Relaxed structures from a DFT study of interstitial B at the C core of the basal 90° Shockley partial in SiC (P63mc)

They can include metastable forms and reference structures, such as a clean host or a free molecule. Learned potentials proposed many of the starting structures, and made any amorphous part.

The defect in the dipole's cell (BC448Si448, charge +1), relaxed in r2SCAN:
897
Lattice="19.5527 -20.1928 -1.5565 17.7566 20.1928 1.5522 0 0 12.3107" pbc="T T T"
Si 9.012 -2.412 -0.068
C 17.564 -17.967 -0.015
Si 19.356 -17.34 -0.011
C 19.443 -15.449 -0.011
Si 15.934 -14.796 -0.012
Si 21.231 -14.819 -0.011
C 15.967 -12.909 -0.012
C 21.277 -12.918 -0.012
Si 14.204 -12.278 -0.011
Si 19.508 -12.289 -0.012
Si 24.842 -12.302 -0.015
C 14.207 -10.409 -0.012
C 19.522 -10.398 -0.012
C 24.863 -10.392 -0.012
Si 12.433 -9.796 -0.012
Si 17.746 -9.773 -0.012
Si 23.083 -9.754 -0.012
Si 28.431 -9.765 -0.013
C 12.424 -7.927 -0.016
C 17.732 -7.883 -0.014
C 23.081 -7.843 -0.01
C 28.444 -7.834 -0.008
Si 8.888 -7.33 -0.015
Si 14.188 -7.301 -0.014
Si 19.5 -7.247 -0.012
Si 24.862 -7.2 -0.009
Si 30.237 -7.214 -0.016
C 8.899 -5.47 -0.025
C 14.161 -5.431 -0.016
C 19.456 -5.358 -0.013
C 24.838 -5.286 -0.005
C 30.264 -5.293 -0.021
Si 10.673 -4.905 -0.023
Si 5.423 -4.779 -0.007
Si 15.903 -4.767 -0.013
Si 21.218 -4.711 -0.013
Si 32.085 -4.698 -0.012
Si 26.626 -4.625 0.028
C 10.702 -3.084 -0.034
C 5.506 -2.889 0.001
C 15.821 -2.877 -0.013
C 21.112 -2.814 -0.017
C 32.162 -2.789 -0.017
Si 14.042 -2.28 -0.014
Si 3.783 -2.223 0.002
Si 19.296 -2.205 -0.015
Si 24.659 -2.123 0.009
Si 30.377 -2.118 -0.029
C 13.862 -0.394 -0.011
C 3.95 -0.327 0.009
C 19.096 -0.318 -0.015
C 35.991 -0.306 -0.008
Si 12.068 0.194 0.014
C 26.575 -2.686 0.085
Si 27.184 0.547 0.353
B 9.742 -0.453 0.451
C 11.134 -0.572 1.375
Si 25.074 0.541 1.414
C 20.211 -17.978 1.532
Si 22.017 -17.355 1.537
C 22.103 -15.459 1.531
C 16.797 -15.435 1.526
Si 18.576 -14.808 1.526
Si 23.902 -14.838 1.53
C 13.322 -12.885 1.528
C 18.619 -12.914 1.527
C 23.944 -12.928 1.527
Si 16.854 -12.285 1.526
Si 22.171 -12.291 1.527
C 11.55 -10.411 1.529
C 16.862 -10.405 1.526
C 22.19 -10.391 1.527
C 27.537 -10.406 1.526
Si 9.774 -9.8 1.529
Si 15.089 -9.785 1.528
Si 20.409 -9.763 1.527
Si 25.759 -9.753 1.527
C 9.772 -7.936 1.523
C 15.075 -7.906 1.527
C 20.399 -7.865 1.528
C 25.765 -7.83 1.529
Si 11.544 -7.337 1.529
Si 16.838 -7.272 1.525
Si 22.174 -7.227 1.528
Si 27.552 -7.193 1.534
C 11.537 -5.483 1.529
C 6.28 -5.418 1.528
C 16.799 -5.392 1.524
C 22.132 -5.332 1.528
C 27.562 -5.27 1.545
Si 8.052 -4.821 1.514
Si 13.278 -4.824 1.522
Si 18.55 -4.738 1.526
Si 23.903 -4.679 1.531
Si 29.388 -4.664 1.532
C 2.893 -2.854 1.543
C 8.114 -2.931 1.493
C 13.237 -2.948 1.522
C 18.45 -2.845 1.525
C 23.793 -2.782 1.532
C 29.456 -2.762 1.532
Si 11.476 -2.389 1.503
Si 6.399 -2.253 1.527
Si 16.654 -2.238 1.528
Si 21.957 -2.178 1.528
Si 33.115 -2.181 1.527
C 16.466 -0.35 1.529
C 1.322 -0.312 1.548
C 21.716 -0.294 1.525
C 33.344 -0.285 1.504
Si 14.643 0.261 1.52
Si 19.913 0.327 1.532
Si 35.151 0.336 1.525
Si 29.926 0.4 1.517
C 8.71 2.14 1.501
C 14.358 2.138 1.54
C 3.319 2.204 1.547
C 19.727 2.218 1.536
C 24.913 2.387 1.549
Si 10.607 2.679 1.51
Si 5.136 2.821 1.543
Si 16.135 2.804 1.541
Si 21.467 2.87 1.537
Si 31.853 2.896 1.542
C 10.62 4.611 1.526
C 5.222 4.716 1.54
C 16.049 4.692 1.539
C 21.393 4.753 1.543
C 31.914 4.778 1.542
Si 7.03 5.324 1.524
Si 12.421 5.264 1.537
Si 17.822 5.347 1.541
Si 28.422 5.463 1.547
C 7.064 7.241 1.534
C 12.422 7.192 1.541
C 17.788 7.243 1.543
C 23.116 7.29 1.549
C 28.422 7.324 1.544
Si 10.641 7.841 1.539
Si 15.999 7.852 1.544
Si 21.338 7.895 1.546
C 10.654 9.764 1.543
C 16.002 9.752 1.546
C 21.331 9.774 1.546
C 26.644 9.784 1.544
Si 14.226 10.39 1.545
Si 19.559 10.4 1.545
Si 24.869 10.398 1.545
C 14.253 12.3 1.547
C 19.579 12.293 1.547
C 24.873 12.269 1.544
Si 16.042 12.924 1.548
Si 21.355 12.914 1.546
C 16.098 14.821 1.55
C 21.402 14.798 1.548
Si 27.664 -2.104 1.599
C 6.542 -0.359 1.551
Si 3.122 0.313 1.554
Si 8.321 0.256 1.557
C 30.078 2.288 1.555
Si 26.66 3.001 1.596
C 26.661 4.851 1.571
Si 23.141 5.412 1.55
Si 26.648 7.924 1.55
Si 17.895 15.45 1.55
C 18.003 17.348 1.554
Si 16.252 17.991 1.551
C 28.155 -0.242 1.716
C 8.904 -5.466 3.048
Si 8.965 -2.293 3.04
Si 24.695 -2.125 3.041
C 30.797 -0.253 3.016
C 24.423 -0.238 2.999
Si 22.562 0.364 3.045
C 17.56 -17.966 3.064
Si 19.351 -17.338 3.068
C 19.439 -15.447 3.067
Si 15.943 -14.783 3.066
Si 21.228 -14.817 3.068
C 15.973 -12.901 3.066
C 21.275 -12.917 3.066
Si 14.206 -12.28 3.068
Si 19.506 -12.288 3.066
Si 24.843 -12.299 3.065
C 14.209 -10.411 3.068
C 19.521 -10.398 3.067
C 24.863 -10.39 3.066
Si 12.436 -9.8 3.068
Si 17.745 -9.773 3.067
Si 23.083 -9.753 3.066
Si 28.432 -9.762 3.067
C 12.429 -7.936 3.066
C 17.73 -7.883 3.067
C 23.081 -7.843 3.067
C 28.444 -7.832 3.074
Si 8.893 -7.327 3.059
Si 14.187 -7.299 3.067
Si 19.498 -7.248 3.067
Si 24.863 -7.201 3.068
Si 30.238 -7.213 3.075
C 14.16 -5.426 3.068
C 19.453 -5.359 3.068
C 24.841 -5.289 3.067
C 30.266 -5.293 3.083
Si 10.661 -4.856 3.063
Si 5.429 -4.773 3.069
Si 15.911 -4.781 3.067
Si 21.215 -4.712 3.067
Si 32.091 -4.704 3.074
Si 26.629 -4.627 3.073
C 10.671 -2.992 3.065
C 5.522 -2.879 3.071
C 15.838 -2.903 3.068
C 21.104 -2.818 3.067
C 32.18 -2.805 3.078
C 26.581 -2.69 3.073
Si 14.054 -2.329 3.067
Si 3.793 -2.223 3.082
Si 19.289 -2.207 3.068
Si 30.41 -2.124 3.069
C 14.029 -0.49 3.074
C 9.038 -0.402 3.062
C 3.963 -0.327 3.1
C 19.078 -0.321 3.066
C 35.987 -0.304 3.074
Si 10.837 0.163 3.105
Si 0.489 0.324 3.091
Si 5.759 0.287 3.114
Si 17.274 0.299 3.072
Si 32.555 0.364 3.054
C 11.456 2.016 3.077
C 6.009 2.176 3.088
C 17.066 2.19 3.072
C 22.357 2.249 3.076
C 32.699 2.254 3.076
C 27.522 2.377 3.143
Si 13.354 2.659 3.073
Si 7.846 2.789 3.062
Si 18.82 2.839 3.072
Si 24.068 2.938 3.098
Si 34.476 2.871 3.075
Si 29.273 3.002 3.088
C 13.318 4.601 3.075
C 7.91 4.686 3.071
C 18.733 4.725 3.077
C 24.028 4.806 3.098
C 29.294 4.85 3.082
Si 9.726 5.275 3.073
Si 15.116 5.29 3.077
Si 20.492 5.376 3.08
Si 31.065 5.437 3.081
Si 25.778 5.454 3.105
C 9.744 7.204 3.078
C 15.1 7.207 3.08
C 20.458 7.265 3.083
C 25.767 7.317 3.092
Si 13.316 7.838 3.079
Si 7.967 7.866 3.078
Si 18.675 7.876 3.081
Si 23.992 7.915 3.087
Si 29.308 7.921 3.083
C 13.326 9.751 3.082
C 18.672 9.765 3.083
C 23.986 9.782 3.084
Si 11.55 10.409 3.082
Si 16.896 10.393 3.083
Si 22.215 10.405 3.084
C 11.57 12.336 3.085
C 16.922 12.294 3.085
C 22.229 12.29 3.084
Si 13.368 12.942 3.084
Si 18.705 12.922 3.085
Si 24.003 12.897 3.082
C 13.414 14.846 3.085
C 18.76 14.813 3.088
Si 20.547 15.442 3.088
Si 15.225 15.462 3.087
C 15.325 17.363 3.088
Si 18.909 17.983 3.094
Si 27.863 0.571 3.425
Si 29.978 0.541 4.485
C 20.208 -17.976 4.606
Si 22.012 -17.35 4.613
C 22.099 -15.456 4.607
C 16.794 -15.436 4.604
Si 18.573 -14.808 4.605
Si 23.898 -14.834 4.606
C 13.319 -12.892 4.607
C 18.617 -12.914 4.605
C 23.941 -12.926 4.604
Si 16.853 -12.284 4.606
Si 22.169 -12.289 4.604
C 11.551 -10.412 4.607
C 16.862 -10.404 4.607
C 22.189 -10.39 4.605
C 27.536 -10.402 4.605
Si 9.775 -9.803 4.604
Si 15.088 -9.783 4.607
Si 20.41 -9.762 4.605
Si 25.759 -9.749 4.605
C 9.774 -7.941 4.596
C 15.074 -7.903 4.607
C 20.401 -7.862 4.606
C 25.764 -7.827 4.608
Si 11.543 -7.334 4.6
Si 16.837 -7.27 4.608
Si 22.176 -7.224 4.606
Si 27.548 -7.183 4.613
C 11.533 -5.478 4.599
C 6.275 -5.432 4.603
C 16.797 -5.39 4.611
C 22.139 -5.326 4.606
C 27.54 -5.246 4.623
Si 8.047 -4.841 4.583
Si 13.27 -4.813 4.607
Si 18.547 -4.737 4.607
Si 23.914 -4.672 4.605
Si 29.344 -4.614 4.608
C 8.102 -2.974 4.553
C 2.898 -2.853 4.621
C 13.219 -2.927 4.611
C 18.444 -2.844 4.608
C 23.827 -2.766 4.597
C 29.34 -2.636 4.604
Si 11.448 -2.381 4.646
Si 6.409 -2.268 4.617
Si 16.646 -2.236 4.609
Si 21.97 -2.176 4.599
Si 33.127 -2.181 4.608
C 1.346 -0.313 4.636
C 16.45 -0.349 4.614
C 21.721 -0.294 4.578
C 33.348 -0.286 4.605
Si 8.361 0.251 4.572
Si 14.62 0.266 4.633
Si 19.913 0.327 4.595
Si 35.15 0.337 4.615
Si 25.123 0.396 4.591
C 8.73 2.13 4.599
C 14.365 2.144 4.604
C 3.337 2.2 4.64
C 19.723 2.218 4.609
C 24.958 2.289 4.628
C 30.13 2.387 4.62
Si 10.617 2.697 4.627
Si 5.162 2.805 4.647
Si 16.139 2.805 4.604
Si 21.461 2.87 4.612
Si 31.886 2.938 4.617
C 10.624 4.624 4.621
C 5.23 4.708 4.631
C 16.053 4.694 4.613
C 21.39 4.754 4.618
C 26.659 4.838 4.646
C 31.932 4.806 4.618
Si 7.035 5.327 4.621
Si 12.427 5.271 4.614
Si 17.824 5.348 4.614
Si 23.135 5.424 4.625
Si 28.422 5.453 4.63
C 7.065 7.244 4.62
C 12.424 7.198 4.617
C 17.79 7.244 4.618
C 23.113 7.297 4.625
C 28.423 7.318 4.624
Si 10.643 7.847 4.617
Si 16.001 7.854 4.615
Si 21.336 7.898 4.621
Si 26.649 7.923 4.628
C 10.655 9.767 4.62
C 16.003 9.754 4.618
C 21.33 9.776 4.621
C 26.644 9.781 4.621
Si 14.226 10.393 4.619
Si 19.558 10.402 4.621
Si 24.871 10.399 4.621
C 14.252 12.304 4.622
C 19.58 12.295 4.623
C 24.876 12.272 4.619
Si 16.043 12.925 4.623
Si 21.357 12.917 4.623
C 16.099 14.822 4.625
C 21.406 14.803 4.625
Si 17.896 15.452 4.627
C 18.003 17.351 4.632
Si 16.251 17.992 4.629
Si 27.393 -2.075 4.666
C 6.587 -0.369 4.67
Si 3.165 0.309 4.659
Si 26.664 2.982 4.67
C 26.9 -0.235 4.779
C 10.965 -0.572 4.909
C 9.476 -0.566 5.746
C 17.56 -17.966 6.138
Si 19.349 -17.338 6.142
C 19.438 -15.447 6.143
Si 15.933 -14.796 6.143
Si 21.225 -14.815 6.143
C 15.966 -12.909 6.144
C 21.274 -12.915 6.143
Si 14.204 -12.278 6.144
Si 19.506 -12.287 6.143
Si 24.842 -12.298 6.141
C 14.207 -10.409 6.144
C 19.521 -10.397 6.144
C 24.863 -10.389 6.143
Si 12.433 -9.796 6.146
Si 17.745 -9.771 6.145
Si 23.082 -9.752 6.144
Si 28.433 -9.76 6.143
C 12.424 -7.927 6.145
C 17.732 -7.882 6.145
C 23.081 -7.842 6.145
C 28.445 -7.831 6.147
Si 8.891 -7.346 6.133
Si 14.184 -7.293 6.146
Si 19.5 -7.246 6.145
Si 24.863 -7.199 6.147
Si 30.238 -7.212 6.139
C 8.903 -5.498 6.117
C 14.152 -5.417 6.148
C 19.455 -5.357 6.145
C 30.264 -5.292 6.134
Si 5.421 -4.795 6.142
Si 15.896 -4.761 6.146
Si 21.217 -4.71 6.144
Si 32.085 -4.697 6.143
C 5.506 -2.907 6.141
C 15.806 -2.869 6.149
C 21.11 -2.813 6.14
C 32.162 -2.789 6.138
Si 8.992 -2.386 6.061
Si 19.293 -2.203 6.143
Si 30.377 -2.118 6.126
C 19.089 -0.317 6.142
C 24.264 -0.26 6.103
C 35.996 -0.305 6.148
C 30.636 -0.222 6.079
Si 22.505 0.358 6.127
Si 32.494 0.371 6.123
C 11.672 2.122 6.138
C 17.065 2.196 6.146
C 22.349 2.249 6.148
Si 13.451 2.782 6.144
Si 18.821 2.84 6.148
Si 24.064 2.942 6.149
C 24.839 -5.286 6.15
Si 10.665 -4.896 6.151
Si 26.626 -4.625 6.183
C 10.677 -3.071 6.167
C 26.575 -2.686 6.24
Si 14.021 -2.266 6.152
Si 3.798 -2.228 6.166
Si 24.66 -2.123 6.164
C 13.803 -0.381 6.16
C 4.04 -0.334 6.219
Si 11.998 0.228 6.199
Si 0.488 0.325 6.164
Si 17.276 0.305 6.152
C 6.067 2.159 6.2
C 32.687 2.254 6.153
C 27.512 2.359 6.221
Si 7.92 2.761 6.159
Si 34.47 2.869 6.155
Si 29.265 2.955 6.174
C 7.932 4.675 6.16
C 13.37 4.677 6.152
C 18.734 4.727 6.154
C 24.025 4.807 6.158
C 29.288 4.822 6.167
Si 9.74 5.292 6.16
Si 15.147 5.327 6.153
Si 20.493 5.377 6.157
Si 31.059 5.427 6.159
Si 25.778 5.451 6.179
C 9.748 7.216 6.158
C 15.117 7.23 6.157
C 20.459 7.265 6.159
C 25.767 7.316 6.168
Si 13.326 7.848 6.154
Si 7.968 7.874 6.158
Si 18.676 7.877 6.157
Si 23.991 7.914 6.164
Si 29.308 7.921 6.161
C 13.331 9.756 6.157
C 18.672 9.766 6.159
C 23.985 9.78 6.16
Si 11.554 10.407 6.16
Si 16.896 10.393 6.158
Si 22.213 10.403 6.16
C 11.576 12.327 6.163
C 16.921 12.295 6.161
C 22.226 12.285 6.161
Si 13.371 12.94 6.163
Si 18.704 12.921 6.162
Si 24 12.889 6.158
C 13.42 14.843 6.167
C 18.761 14.813 6.165
Si 20.548 15.442 6.166
Si 15.228 15.461 6.166
C 15.333 17.361 6.168
Si 18.915 17.984 6.174
Si 5.906 0.26 6.268
Si 27.185 0.547 6.506
Si 9.461 0.214 7.456
Si 8.04 -4.875 7.642
C 8.08 -3.033 7.578
Si 25.074 0.542 7.571
C 8.964 2.113 7.62
C 20.203 -17.976 7.68
Si 22.006 -17.349 7.681
C 22.097 -15.454 7.681
C 16.796 -15.435 7.682
Si 18.574 -14.807 7.682
Si 23.895 -14.832 7.676
C 13.322 -12.886 7.684
C 18.617 -12.913 7.682
C 23.94 -12.924 7.678
Si 16.853 -12.285 7.682
Si 22.169 -12.288 7.681
C 11.549 -10.413 7.685
C 16.862 -10.404 7.682
C 22.189 -10.39 7.683
C 27.538 -10.403 7.681
Si 9.774 -9.801 7.686
Si 15.089 -9.784 7.683
Si 20.409 -9.762 7.683
Si 25.759 -9.751 7.682
C 9.771 -7.937 7.68
C 15.076 -7.904 7.681
C 20.4 -7.864 7.683
C 25.766 -7.829 7.685
Si 11.542 -7.332 7.689
Si 16.837 -7.265 7.682
Si 22.174 -7.227 7.684
Si 27.553 -7.192 7.69
C 11.53 -5.474 7.694
C 6.264 -5.446 7.682
C 16.795 -5.381 7.682
C 22.133 -5.331 7.684
C 27.563 -5.269 7.7
Si 13.264 -4.798 7.686
Si 18.547 -4.733 7.682
Si 23.903 -4.679 7.687
Si 29.388 -4.664 7.687
C 2.895 -2.863 7.698
C 13.203 -2.909 7.693
C 18.444 -2.839 7.681
C 23.794 -2.781 7.687
C 29.456 -2.762 7.687
Si 6.385 -2.347 7.693
Si 11.433 -2.313 7.688
Si 16.645 -2.226 7.684
Si 21.958 -2.178 7.683
Si 33.114 -2.181 7.681
C 1.332 -0.314 7.702
C 16.438 -0.339 7.688
C 21.717 -0.293 7.679
C 33.341 -0.285 7.657
Si 3.14 0.311 7.716
Si 14.624 0.279 7.7
Si 19.914 0.329 7.685
Si 35.147 0.336 7.676
Si 29.926 0.4 7.672
C 3.327 2.204 7.706
C 14.387 2.171 7.69
C 19.726 2.22 7.688
C 30.077 2.288 7.71
C 24.913 2.387 7.704
Si 5.153 2.812 7.707
Si 10.753 2.764 7.683
Si 16.155 2.818 7.69
Si 21.466 2.871 7.69
Si 31.853 2.896 7.697
C 5.226 4.713 7.699
C 10.68 4.665 7.693
C 16.064 4.708 7.693
C 21.392 4.754 7.697
C 31.914 4.778 7.698
C 26.661 4.851 7.727
Si 7.035 5.329 7.686
Si 12.462 5.312 7.694
Si 17.832 5.354 7.694
Si 23.141 5.412 7.704
Si 28.422 5.463 7.703
C 7.064 7.246 7.694
C 12.437 7.223 7.696
C 17.795 7.249 7.697
C 23.117 7.29 7.703
C 28.422 7.324 7.699
Si 10.648 7.852 7.697
Si 16.007 7.864 7.696
Si 21.338 7.894 7.699
Si 26.649 7.924 7.705
C 10.656 9.771 7.7
C 16.005 9.76 7.698
C 21.33 9.772 7.698
C 26.644 9.783 7.699
Si 14.227 10.394 7.699
Si 19.558 10.399 7.699
Si 24.868 10.395 7.699
C 14.253 12.303 7.702
C 19.577 12.291 7.701
C 24.871 12.263 7.696
Si 16.043 12.924 7.702
Si 21.353 12.909 7.7
C 16.1 14.821 7.704
C 21.399 14.792 7.701
Si 17.897 15.45 7.705
C 18.005 17.348 7.71
Si 16.255 17.991 7.706
Si 27.663 -2.104 7.754
C 11.231 -0.421 7.754
Si 26.66 3.001 7.752
C 6.75 -0.508 7.893
C 28.153 -0.242 7.87
C 8.264 -0.515 8.634
Si 8.83 -2.341 9.107
C 17.558 -17.967 9.219
Si 19.349 -17.339 9.22
C 19.438 -15.447 9.221
Si 15.943 -14.784 9.222
Si 21.226 -14.816 9.22
C 15.973 -12.902 9.222
C 21.274 -12.916 9.221
Si 14.206 -12.28 9.223
Si 19.506 -12.287 9.222
Si 24.844 -12.302 9.216
C 14.209 -10.412 9.222
C 19.521 -10.397 9.222
C 24.864 -10.392 9.221
Si 12.436 -9.8 9.222
Si 17.745 -9.772 9.221
Si 23.083 -9.754 9.221
Si 28.432 -9.762 9.223
C 12.43 -7.937 9.219
C 17.731 -7.882 9.221
C 23.082 -7.843 9.222
C 28.444 -7.832 9.23
Si 8.889 -7.331 9.218
Si 14.188 -7.297 9.218
Si 19.499 -7.246 9.221
Si 24.863 -7.201 9.223
Si 30.238 -7.213 9.232
C 8.89 -5.47 9.205
C 14.16 -5.423 9.214
C 19.453 -5.357 9.221
C 24.841 -5.289 9.223
C 30.266 -5.293 9.239
Si 5.419 -4.803 9.231
Si 10.636 -4.838 9.209
Si 15.9 -4.759 9.22
Si 21.215 -4.711 9.222
Si 32.091 -4.704 9.229
Si 26.629 -4.627 9.229
C 5.508 -2.924 9.243
C 10.597 -2.946 9.21
C 15.815 -2.867 9.221
C 21.105 -2.817 9.221
C 32.179 -2.805 9.233
C 26.582 -2.69 9.229
Si 14.033 -2.26 9.223
Si 3.79 -2.239 9.238
Si 19.29 -2.204 9.221
Si 24.695 -2.125 9.197
Si 30.409 -2.124 9.225
C 13.81 -0.374 9.249
C 19.079 -0.319 9.217
C 30.795 -0.253 9.171
C 35.978 -0.304 9.223
C 24.423 -0.238 9.154
Si 0.475 0.325 9.235
Si 17.277 0.306 9.222
Si 22.562 0.365 9.2
Si 32.554 0.364 9.209
C 6.045 2.148 9.224
C 11.679 2.115 9.24
C 17.073 2.199 9.228
C 22.356 2.25 9.231
C 32.697 2.254 9.231
Si 7.924 2.738 9.156
Si 13.46 2.783 9.239
Si 18.824 2.844 9.228
Si 34.475 2.871 9.23
Si 29.273 3.002 9.244
C 7.935 4.657 9.198
C 13.374 4.679 9.233
C 18.737 4.73 9.233
C 29.294 4.85 9.237
Si 9.746 5.279 9.227
Si 15.152 5.331 9.235
Si 20.495 5.378 9.236
Si 31.065 5.436 9.236
C 9.748 7.209 9.234
C 15.118 7.234 9.236
C 20.461 7.266 9.238
C 25.767 7.317 9.248
Si 7.97 7.871 9.232
Si 13.327 7.853 9.238
Si 18.679 7.879 9.237
Si 23.991 7.914 9.242
Si 29.308 7.92 9.239
C 13.33 9.761 9.24
C 18.672 9.766 9.238
C 23.985 9.779 9.239
Si 11.552 10.413 9.239
Si 16.897 10.395 9.239
Si 22.211 10.399 9.239
C 11.57 12.339 9.241
C 16.921 12.295 9.241
C 22.221 12.278 9.239
Si 13.369 12.943 9.24
Si 18.703 12.919 9.241
Si 23.994 12.879 9.236
C 13.414 14.846 9.241
C 18.759 14.81 9.243
Si 20.546 15.434 9.243
Si 15.225 15.461 9.242
C 15.324 17.362 9.242
Si 18.913 17.981 9.249
C 3.967 -0.339 9.257
Si 11.982 0.218 9.267
Si 5.77 0.253 9.285
C 27.522 2.376 9.298
Si 24.068 2.938 9.254
C 24.027 4.806 9.254
Si 25.778 5.453 9.261
Si 27.863 0.571 9.581
Si 8.359 0.228 10.398
Si 29.978 0.541 10.641
Si 11.543 -7.332 10.748
C 11.533 -5.474 10.735
Si 8.039 -4.839 10.743
C 8.088 -2.958 10.723
Si 11.484 -2.4 10.748
C 21.721 -0.293 10.731
Si 19.915 0.328 10.748
Si 25.122 0.395 10.748
C 8.761 2.095 10.699
Si 7.036 5.314 10.748
C 20.208 -17.977 10.758
Si 22.011 -17.35 10.758
C 22.1 -15.457 10.758
C 16.795 -15.437 10.761
Si 18.575 -14.809 10.762
Si 23.899 -14.835 10.752
C 13.319 -12.891 10.762
C 18.618 -12.915 10.761
C 23.943 -12.927 10.755
Si 16.854 -12.285 10.762
Si 22.17 -12.29 10.759
C 11.549 -10.411 10.761
C 16.862 -10.405 10.761
C 22.19 -10.391 10.76
C 27.536 -10.408 10.758
Si 9.774 -9.799 10.763
Si 15.089 -9.784 10.76
Si 20.41 -9.762 10.76
Si 25.759 -9.753 10.76
C 9.771 -7.934 10.757
C 15.076 -7.904 10.758
C 20.401 -7.863 10.76
C 25.764 -7.829 10.763
Si 16.837 -7.267 10.759
Si 22.177 -7.225 10.761
Si 27.548 -7.184 10.769
C 6.272 -5.436 10.767
C 16.796 -5.384 10.758
C 22.139 -5.326 10.76
C 27.54 -5.247 10.779
Si 13.281 -4.822 10.753
Si 18.548 -4.734 10.76
Si 23.915 -4.672 10.76
Si 29.344 -4.615 10.764
C 2.889 -2.861 10.774
C 13.24 -2.947 10.751
C 18.446 -2.841 10.759
C 23.827 -2.766 10.752
C 29.34 -2.636 10.76
Si 6.389 -2.272 10.782
Si 16.651 -2.228 10.76
Si 21.97 -2.176 10.753
Si 33.126 -2.181 10.763
Si 27.393 -2.075 10.822
C 11.267 -0.538 10.806
C 6.607 -0.38 10.84
C 1.316 -0.314 10.774
C 16.458 -0.341 10.761
C 33.346 -0.286 10.759
Si 3.115 0.313 10.783
Si 14.655 0.277 10.767
Si 35.148 0.336 10.768
C 3.322 2.204 10.771
C 14.395 2.168 10.775
C 19.723 2.219 10.766
C 24.957 2.289 10.783
C 30.13 2.387 10.776
Si 10.674 2.666 10.759
Si 5.147 2.815 10.761
Si 16.158 2.818 10.772
Si 21.461 2.871 10.769
Si 31.886 2.937 10.773
Si 26.663 2.982 10.826
C 10.639 4.608 10.767
C 5.225 4.713 10.764
C 16.065 4.707 10.773
C 21.39 4.755 10.775
C 26.658 4.837 10.802
C 31.932 4.805 10.774
Si 12.437 5.283 10.77
Si 17.833 5.354 10.774
Si 23.136 5.424 10.782
Si 28.421 5.452 10.786
C 7.066 7.236 10.764
C 12.426 7.205 10.772
C 17.795 7.249 10.776
C 23.113 7.297 10.781
C 28.422 7.317 10.78
Si 10.644 7.848 10.773
Si 16.007 7.863 10.777
Si 21.336 7.897 10.779
Si 26.649 7.923 10.784
C 10.655 9.768 10.776
C 16.005 9.759 10.778
C 21.328 9.774 10.779
C 26.644 9.782 10.778
Si 14.227 10.394 10.779
Si 19.556 10.399 10.778
Si 24.869 10.396 10.778
C 14.252 12.304 10.78
C 19.575 12.29 10.78
C 24.872 12.267 10.776
Si 16.042 12.924 10.78
Si 21.351 12.906 10.779
C 16.098 14.821 10.781
C 21.397 14.788 10.782
Si 17.895 15.449 10.782
C 18 17.348 10.784
Si 16.249 17.991 10.782
C 26.9 -0.234 10.936
C 9.846 -0.437 11.291
C 30.638 -0.222 12.235
C 24.262 -0.26 12.258
Si 0.48 0.324 12.316
Si 5.752 0.293 12.33
Si 17.287 0.303 12.298
Si 22.504 0.357 12.283
Si 32.496 0.371 12.28
C 11.649 2.081 12.307
C 6.001 2.177 12.305
C 17.068 2.194 12.312
C 22.349 2.249 12.304
C 32.688 2.254 12.31
Si 7.848 2.752 12.258
Si 13.434 2.77 12.308
Si 18.822 2.84 12.31
Si 24.064 2.941 12.306
Si 34.472 2.868 12.312
Si 29.265 2.955 12.33
C 7.915 4.664 12.284
C 13.359 4.665 12.31
C 18.735 4.726 12.314
C 24.025 4.807 12.314
C 29.288 4.822 12.323
Si 9.727 5.271 12.298
Si 15.14 5.321 12.31
Si 20.494 5.376 12.316
Si 31.059 5.427 12.315
Si 25.778 5.451 12.334
C 9.744 7.203 12.308
C 15.112 7.225 12.312
C 20.46 7.265 12.317
C 25.767 7.316 12.324
Si 13.32 7.839 12.315
Si 7.967 7.865 12.306
Si 18.676 7.877 12.317
Si 23.991 7.914 12.321
Si 29.308 7.922 12.316
C 13.329 9.751 12.316
C 18.671 9.765 12.318
C 23.985 9.78 12.318
Si 11.553 10.405 12.316
Si 16.896 10.392 12.318
Si 22.213 10.402 12.317
C 11.576 12.326 12.319
C 16.921 12.293 12.319
C 22.225 12.283 12.318
Si 13.371 12.94 12.32
Si 18.703 12.919 12.319
Si 23.999 12.886 12.317
C 13.42 14.843 12.322
C 18.758 14.811 12.321
Si 20.544 15.437 12.321
Si 15.228 15.46 12.321
C 15.332 17.361 12.323
Si 18.906 17.982 12.324
C 27.512 2.358 12.376
